Calculated properties

| formula | space group | system | method | remark | result |
|---|---|---|---|---|---|
| nickel monoboride (NiB) | Pnma, orthorhombic | - | PET-OMat-S (machine-learned potential) | - | shear modulus (VRH average) 105.4 GPa; VRH Young's modulus 277.8 GPa; polycrystalline Poisson's ratio ν (Hill average) 0.318; longitudinal sound velocity vl (polycrystalline) 7.423 km s⁻¹; isotropic aggregate VS 3.833 km s⁻¹; Debye temperature from elastic wave velocities 637.6 K |
| PdZn5 (0 1 0) surface | Cmmm, orthorhombic | 5.8 Å film | AM05 | doubtful | DOS near EF (about ±0.2 eV) 0.383 states/eV per atom |
| MgLaZn2In | I-4m2, tetragonal | neutral antisite La on the In sublattice, 25-atom cell | r²SCAN+SOC | - | DOS near EF (about ±0.4 eV) 0.487 states/eV per atom |
| Zn2Cd3HgS4Se2 | P1 | - | DFT (r2SCAN) | - | harmonic mean of the directional hole effective masses 0.305 m0; ΔH_mix relative to Cd3Hg3S4Se2 (P1) and Zn3Cd3S4Se2 (P1) -4.814 meV atom⁻¹ |
| Ca2PtPd3Si4 | P-4m2 | neutral Pt-on-Si antisite (site 1 of 3), 40-atom cell, from the pure elements | PET-OMAD-S (machine-learned potential) | - | E_f 0.50 eV |
| Ir8AgPtCu2 | Imm2, orthorhombic | - | hybrid DFT (HSE06) | - | volume per atom 14.0 Å3/atom |
| Heusler V3Al (1 1 0) surface | - | 8.5 Å film | DFT (r2SCAN) | - | average nearest-neighbour interatomic distance 2.506 angstrom; film thickness (nucleus to nucleus) 6.662 angstrom; shortest interatomic contact 2.409 angstrom |
| PuIn | P4/mmm | (110) surface, 6.6 Å film | DFT (r2SCAN) | - | total magnetic moment per atom 2.91 μB per atom |
| PtCuAl | P-3m1 | (11-20) surface, 6.4 Å film | EAM (force field) | - | E_surf 1.67 J/m² |
| Mg4VO5 | I4/m | (001) surface, 4.2 Å film | PBEsol+DMFT | not the ground state | computed E_gap 2.34 eV |
| BeCd3S2Te2 (11-20) surface | R3m, rhombohedral | 4.2 Å film | DFT (r2SCAN) | - | ionisation energy 6.06 eV |
| 6R-CaSi2 | R-3m | neutral H interstitial, 24-atom cell, Si-rich | hybrid DFT (HSE06) | doubtful: it includes the strain energy of another functional's geometry | E_f 0.44 eV |